Calculated properties

Q: What does DFT-r2SCAN give for monoclinic β-Ga₂O₃ (C2/m) with 4.17% of the Ga atoms replaced by W (1.6×10²¹ cm⁻³) (uncharged dopants in a regular array, each next to 6 oxygen atoms, r2SCAN lattice as before doping, mirror-only site symmetry, SOC ignored) (remark: not checked against measurements; dopant states pin the Fermi level, so the carrier count is an estimate)?
A: The Fermi level above the conduction band edge (undoped host with as many electrons in rigid bands) is 0.419 eV and the density of states at the Fermi level (undoped host with as many electrons in rigid bands) is 7.6e+20 per eV per cm³.

Task: estimate the HSE06 on r2SCAN geometries result for F-43m InAs containing 6.6×10²⁰ cm⁻³ of Si_In defects (3.7% of In sites) (neutral dopants in a periodic supercell, lattice constants fixed at the undoped r2SCAN+rVV10 values, without SOC) (remark: not checked against measurements).
Answer: Fermi level above the conduction band edge (undoped host with as many electrons in rigid bands) 1.391 eV and density of states at the Fermi level (undoped host with as many electrons in rigid bands) 3.3e+21 per eV per cm³

Q: What does DFT-r2SCAN give for ZnO (P63mc) with Ti on 2.08% of the Zn sites (8.8×10²⁰ cm⁻³) (periodic array of neutral dopants, at the undoped r2SCAN lattice, no spin-orbit coupling) (remark: not checked against measurements)?
A: The Fermi level above the conduction band edge (undoped host with as many electrons in jellium) is 1.481 eV.

Q: What does LAK on r2SCAN geometries give for indium-doped P6₃mc ZnO with 1.39% substitution on the zinc sublattice (5.9×10²⁰ dopant atoms/cm³) (neutral dopants in a periodic supercell, undoped r2SCAN lattice parameters, without SOC) (remark: not checked against measurements)?
A: The Fermi level above the conduction band edge (undoped host with as many electrons in rigid bands) is 0.835 eV and the density of states at the Fermi level (undoped host with as many electrons in rigid bands) is 1.4e+21 per eV per cm³.

Task: estimate the LAK on r2SCAN geometries result for hafnium-doped β-Ga₂O₃ (C2/m) at a doping level of 6.3×10²⁰ cm⁻³ (1.67% of the gallium sites) (ordered neutral dopants, site CN = 6 (O neighbors), undoped-host lattice (r2SCAN), w/o SOC) (remark: not checked against measurements).
Answer: Fermi level above the conduction band edge 0.808 eV

Task: estimate the HSE06 on r2SCAN geometries result for 3C-SiC (F-43m) with Sb on 6.25% of the Si sites (3.0×10²¹ cm⁻³) (periodic array of neutral dopants, at the undoped r2SCAN lattice, no spin-orbit coupling) (remark: not checked against measurements).
Answer: Fermi level above the conduction band edge 0.991 eV

Q: What does DFT-r2SCAN give for the 3C polytype of SiC (F-43m) with bismuth substituting for 3.12% of the carbon at a dopant density of 1.5×10²¹ cm⁻³ (neutral dopants in a periodic supercell, undoped r2SCAN lattice parameters, without SOC) (remark: not checked against measurements)?
A: The Fermi level above the conduction band edge (undoped host with as many electrons in jellium) is 0.644 eV.

Q: What does DFT-r2SCAN give for Bi-doped 3C-SiC (F-43m, 7.6×10²⁰ cm⁻³, 1.56% of Si sites substituted) (neutral dopants in a periodic supercell, undoped r2SCAN lattice parameters, without SOC) (remark: not checked against measurements)?
A: The Fermi level above the conduction band edge is 0.412 eV.

Task: estimate the LAK on r2SCAN geometries result for SnO₂ (P42/mnm) heavily doped with Sb to 1.1×10²¹ cm⁻³ (4.17% substitution of Sn) (neutral dopants in a periodic supercell, undoped r2SCAN lattice parameters, without SOC) (remark: not checked against measurements).
Answer: Fermi level above the conduction band edge (undoped host with as many electrons in rigid bands) 1.250 eV and density of states at the Fermi level (undoped host with as many electrons in rigid bands) 1.8e+21 per eV per cm³

Q: What does TASK on r2SCAN geometries give for R3m InGaZnO₄ with Ge substituted for 6.25% of the Zn atoms (7.7×10²⁰ cm⁻³) (crystalline, Ga and Zn in distinct layers, ordered neutral dopants, lattice constants fixed at pristine r2SCAN values, SOC neglected) (remark: not checked against measurements)?
A: The Fermi level above the conduction band edge (undoped host with as many electrons in rigid bands) is 1.326 eV and the density of states at the Fermi level (undoped host with as many electrons in rigid bands) is 2.2e+21 per eV per cm³.

Task: estimate the HSE06 on r2SCAN geometries result for crystalline InGaZnO₄ (R3m) at a substitutional Hf doping level of 3.1×10²¹/cm³ (In-site fraction 25%) (crystalline, Ga and Zn in distinct layers, ordered neutral dopants, lattice constants fixed at pristine r2SCAN values, SOC neglected) (remark: not checked against measurements).
Answer: Fermi level above the conduction band edge 1.962 eV

Q: What does HSE06 on r2SCAN geometries give for InP (F-43m) with 6.25% of the In atoms replaced by Sn (1.2×10²¹ cm⁻³) (neutral dopants in a periodic supercell, lattice constants fixed at the undoped r2SCAN+rVV10 values, without SOC) (remark: not checked against measurements; the sampled k-points may miss some valleys)?
A: The Fermi level above the conduction band edge (undoped host with as many electrons in jellium) is 1.104 eV.

Task: estimate the LAK on r2SCAN geometries result for InAs (F-43m) with S on 1.56% of the As sites (2.8×10²⁰ cm⁻³) (periodic array of neutral dopants, at the undoped r2SCAN+rVV10 lattice, no spin-orbit coupling) (remark: not checked against measurements; the sampled k-points may miss some valleys).
Answer: Fermi level above the conduction band edge (undoped host with as many electrons in jellium) 1.072 eV

Q: What does r2SCAN on r2SCAN+rVV10 geometries give for 2H-MoSe2 (P63/mmc) with Br on 6.25% of the Se sites (2.0×10²¹ cm⁻³) (bulk layered crystal, periodic array of neutral dopants, at the undoped r2SCAN+rVV10 lattice, no spin-orbit coupling) (remark: not checked against measurements)?
A: The Fermi level above the conduction band edge (undoped host with as many electrons in rigid bands) is 0.228 eV and the density of states at the Fermi level (undoped host with as many electrons in rigid bands) is 2e+22 per eV per cm³.

Q: What does DFT-r2SCAN give for F-43m SiGe containing 2.2×10²⁰ cm⁻³ of P_Si defects (0.926% of Si sites) (ordered alloy, periodically repeated neutral dopants, lattice constants fixed at the undoped r2SCAN values, no SOC) (remark: not checked against measurements)?
A: The Fermi level above the conduction band edge (undoped host with as many electrons in jellium) is 0.105 eV.

Task: estimate the LAK on r2SCAN geometries result for 4H-SiC:P (P63mc, 0.781% of C sites, [P] = 3.8×10²⁰ cm⁻³) (periodically repeated neutral dopants, k site coordinated by 4 Si, r2SCAN lattice constants of the pristine host, site symmetry 3m, no SOC) (remark: not checked against measurements; another form is close in energy, and other methods may prefer it).
Answer: Fermi level above the conduction band edge (undoped host with as many electrons in jellium) 0.207 eV